How well do first-principles methods describe HF (Cmcm)?

Density. Calculations give 2 g/cm³ with r2SCAN+rVV10. Measurements give 1.663 g/cm³ (orthorhombic, 148 K).